{"formula": "antifluorite diiridium phosphide", "xc": "r²SCAN", "1D u_rms(Ir) at 0 K [Å]": 0.028, "1D u_rms(P) at 0 K [Å]": 0.042}
{"formula": "RhSb3S8", "sg": "R-3m, No. 166", "case": "600 K", "xc": "r²SCAN+rVV10", "phonon frequency at which cumulative κ_lat reaches 50% of the total [cm-1]": 45, "phonon frequency at which cumulative κ_lat reaches 90% of the total [cm-1]": 116}
{"formula": "GaAlN2", "sg": "P3m1, No. 156", "case": "p-type carriers", "xc": "HSE06 + spin-orbit coupling", "S at carrier concentration 1e+18 cm⁻³ and T = 300 K [μV K⁻¹]": 617, "S at carrier concentration 1e+19 cm⁻³ and T = 300 K [μV K⁻¹]": 419, "S at carrier concentration 1e+20 cm⁻³ and T = 300 K [μV K⁻¹]": 228, "S at carrier concentration 1e+21 cm⁻³ and T = 300 K [μV K⁻¹]": 88}
{"formula": "Sr6N2Te3", "sg": "I4/mmm, No. 139", "case": "600 K", "xc": "r²SCAN+rVV10", "lattice thermal conductivity κ_L in the a direction [W/m·K]": 1.3, "lattice thermal conductivity along the b axis [W/m·K]": 1.3, "κ_lat (c axis) [W/m·K]": 0.72}
{"formula": "Mg8Mn3O11", "sg": "R-3m, No. 166", "xc": "r²SCAN+U and HSE06", "static relative permittivity": 12.5}
{"formula": "Sr2ZnSbP", "sg": "Cmc21, No. 36", "case": "300 K", "xc": "r²SCAN+rVV10", "phonon frequency at which cumulative κ_lat reaches 50% of the total [cm-1]": 43, "phonon frequency at which cumulative κ_lat reaches 90% of the total [cm-1]": 107}
{"formula": "2H-MoSe2", "sg": "P63/mmc", "case": "holes", "xc": "r²SCAN + spin-orbit coupling", "remark": "The undoped crystal's own electrons and holes change the coefficient by 10 μV/K or more up to 10¹⁸ per cm³ at 900 K, and the second set's often at heavier doping and lower temperature too. Those values hang on the gap, and on giving electrons and holes the same relaxation time. r2SCAN usually makes a gap too narrow. HSE06 gives these bands a gap of 1.37 eV", "S at carrier concentration 1e+18 cm⁻³ and T = 600 K [μV K⁻¹]": 579, "S at carrier concentration 1e+19 cm⁻³ and T = 600 K [μV K⁻¹]": 382, "S at carrier concentration 1e+20 cm⁻³ and T = 600 K [μV K⁻¹]": 197, "S at carrier concentration 1e+21 cm⁻³ and T = 600 K [μV K⁻¹]": 83}
{"formula": "Pb2(CO3)Br2", "sg": "P4/mbm", "xc": "r²SCAN", "first moment of the normalized lead partial phonon density of states [cm-1]": 60, "first moment of the normalized carbon partial phonon density of states [cm-1]": 977, "first moment of the normalized oxygen partial phonon density of states [cm-1]": 476, "first moment of the normalized bromine partial phonon density of states [cm-1]": 81}
{"formula": "antiperovskite rubidium auride oxide", "xc": "r²SCAN + spin-orbit coupling", "remark": "The undoped crystal's own electrons and holes change the coefficient by 10 μV/K or more up to 10¹⁹ per cm³ at 300 K, up to 10²⁰ at 600 K and up to 10²¹ at 900 K, and the second set's often at heavier doping and lower temperature too. Those values, of which some even have their sign reversed, hang on the gap, and on giving electrons and holes the same relaxation time. r2SCAN usually makes a gap too narrow. HSE06 gives these bands a gap of 0.94 eV", "undoped Seebeck coefficient at 300 K [μV K⁻¹]": -184, "undoped Seebeck coefficient at 600 K [μV K⁻¹]": -96, "undoped Seebeck coefficient at 900 K [μV K⁻¹]": -74}
{"formula": "Cd3ZnO4", "sg": "Pmn21, No. 31", "xc": "HSE06 + spin-orbit coupling", "thermoelectric power of the undoped crystal parallel to the a axis at 900 K [μV K⁻¹]": -570, "Seebeck coefficient S_b of the undoped material at 900 K [μV K⁻¹]": -565, "thermoelectric power of the undoped crystal parallel to the c axis at 900 K [μV K⁻¹]": -603}
{"formula": "Ge3O4", "sg": "Pbam, No. 55", "xc": "r²SCAN", "mean LO phonon frequency ω_LO [meV]": 65}
{"formula": "BaSr3S4", "sg": "Cmmm", "case": "at 300 K", "xc": "r²SCAN+rVV10", "median mean free path (MFP) of heat-conducting phonons [nm]": 68, "median heat-carrier speed [km/s]": 2.4, "median τ of heat-carrying phonons [ps]": 24}